First-principles data

crystal	symmetry	theory	result
BiCl14Fr	P1, No. 1	r2SCAN+rVV10	field gradient Vzz (Fr) 7.78 ×10²¹ V/m²; field gradient's asymmetry (Fr) 0.31; field gradient Vzz (Bi) -26.4 ×10²¹ V/m²; field gradient's asymmetry (Bi) 0.77; quadrupole coupling size (Bi) 270 MHz; highest NQR line (Bi) 42.7 MHz
La2Rh4Si3Ti	P-4m2, No. 115	DFT (r2SCAN)	field gradient Vzz (La) -5.74 ×10²¹ V/m²; field gradient's asymmetry (La) 0.90; quadrupole coupling size (La) 28.6 MHz; highest NQR line (La) 5.60 MHz; field gradient Vzz (Ti) 3.28 ×10²¹ V/m²; field gradient's asymmetry (Ti) 0.00
ordered In0.25Ga0.25Al0.5Cl2	P-3m1, No. 164	r2SCAN+rVV10	field gradient Vzz (In) -3.33 ×10²¹ V/m²; field gradient's asymmetry (In) 0.00; quadrupole coupling size (In) 62.1 MHz; highest NQR line (In) 10.4 MHz; field gradient Vzz (Ga) -1.04 ×10²¹ V/m²; field gradient's asymmetry (Ga) 0.00
La3O8Re	Cmcm, No. 63	DFT (r2SCAN)	field gradient Vzz (Re) 6.66 ×10²¹ V/m²; field gradient's asymmetry (Re) 0.43; quadrupole coupling size (Re) 312 MHz; highest NQR line (Re) 90.6 MHz
rubidium metatitanate (Rb2TiO3)	Cmcm, No. 63	DFT (r2SCAN)	field gradient Vzz (Rb) -4.58 ×10²¹ V/m²; field gradient's asymmetry (Rb) 0.15; quadrupole coupling size (Rb) 14.8 MHz; highest NQR line (Rb) 7.42 MHz; field gradient Vzz (Ti) 1.84 ×10²¹ V/m²; field gradient's asymmetry (Ti) 0.77
Pd8SbTe2	C2/m	DFT (r2SCAN)	field gradient Vzz (Sb) 12.5 ×10²¹ V/m²; field gradient's asymmetry (Sb) 0.62; quadrupole coupling size (Sb) 164 MHz; highest NQR line (Sb) 46.1 MHz; field gradient Vzz (Te) 5.17 ×10²¹ V/m²; field gradient's asymmetry (Te) 0.86
Bi6GaO12	R-3, No. 148	DFT (r2SCAN)	field gradient Vzz (Bi) 15.4 ×10²¹ V/m²; field gradient's asymmetry (Bi) 0.74; quadrupole coupling size (Bi) 157 MHz; highest NQR line (Bi) 25.0 MHz; field gradient Vzz (Ga) 2.20 ×10²¹ V/m²; field gradient's asymmetry (Ga) 0.00
B4Ni3O10Zn	P1, No. 1	r2SCAN+U	field gradient Vzz (Zn) 3.06 ×10²¹ V/m²; field gradient's asymmetry (Zn) 0.50; quadrupole coupling size (Zn) 9.02 MHz; highest NQR line (Zn) 2.59 MHz
InMg3	P6_3/mmc, No. 194	DFT (r2SCAN)	field gradient Vzz (Mg) -0.25 ×10²¹ V/m²; field gradient's asymmetry (Mg) 0.66; quadrupole coupling size (Mg) 1.23 MHz; highest NQR line (Mg) 0.344 MHz; field gradient Vzz (In) 0.56 ×10²¹ V/m²; field gradient's asymmetry (In) 0.00
Sc2Fe2GeSiC	Cm	DFT (r2SCAN)	field gradient Vzz (C) -2.02 ×10²¹ V/m²; field gradient's asymmetry (C) 0.51
CaGa4Pd	Pmma, No. 51	DFT (r2SCAN)	field gradient Vzz (Ca) -1.39 ×10²¹ V/m²; field gradient's asymmetry (Ca) 0.98; quadrupole coupling size (Ca) 1.37 MHz; highest NQR line (Ca) 0.263 MHz; field gradient Vzz (Pd) 2.03 ×10²¹ V/m²; field gradient's asymmetry (Pd) 0.76
Y3Zr2TaN6	C2/m	DFT (r2SCAN)	field gradient Vzz (Zr) 0.95 ×10²¹ V/m²; field gradient's asymmetry (Zr) 0.13; quadrupole coupling size (Zr) 4.05 MHz; highest NQR line (Zr) 1.21 MHz; field gradient Vzz (Ta) -1.82 ×10²¹ V/m²; field gradient's asymmetry (Ta) 1
CuKSeTe2Zr	Cmcm, No. 63	r2SCAN+rVV10	field gradient Vzz (Te) 7.69 ×10²¹ V/m²; field gradient's asymmetry (Te) 0.76; field gradient Vzz (Se) 5.21 ×10²¹ V/m²; field gradient's asymmetry (Se) 0.80
Mn5Co6Al	Cmmm	DFT (r2SCAN)	field gradient Vzz (Al) 0.06 ×10²¹ V/m²; field gradient's asymmetry (Al) 0.55; quadrupole coupling size (Al) 0.209 MHz; highest NQR line (Al) 0.060 MHz
C8H8N2O4S2	P2_1/c, No. 14	r2SCAN+rVV10	field gradient Vzz (N) -6.35 ×10²¹ V/m²; field gradient's asymmetry (N) 0.15; quadrupole coupling size (N) 3.14 MHz; highest NQR line (N) 2.47 MHz; field gradient Vzz (S) -19.7 ×10²¹ V/m²; field gradient's asymmetry (S) 0.86
MnNa3Se6Zr2	C2/m, No. 12	DFT (r2SCAN)	field gradient Vzz (Mn) -0.44 ×10²¹ V/m²; field gradient's asymmetry (Mn) 0.16; quadrupole coupling size (Mn) 3.48 MHz; highest NQR line (Mn) 1.04 MHz; field gradient Vzz (Zr) -1.20 ×10²¹ V/m²; field gradient's asymmetry (Zr) 0.02